amorphous Ta2O5 with 4.7 OH per nm², reaction C5H7O2* + H2 → Hacac + H* at a full inhibitor layer of acetylacetone (enol) (bound by Hacac + OH* → C5H7O2* + H2O; 3.1 per nm²), 1.27 nm² cell by HSE06-D3(BJ)//r2SCAN+rVV10 (remark: r2SCAN+rVV10 missed its lab check on layers' densities and losses; one patch of a glass that a learned potential made; the slab has a lower form) → ΔE‡ (from the adsorbed state) 1.10 eV, apparent activation energy relative to the separated reactants 0.99 eV, energy change of reaction from isolated reactants to adsorbed products 0.94 eV, overall reaction energy, separated reactants to separated products 2.02 eV, E_des of the gaseous product 1.08 eV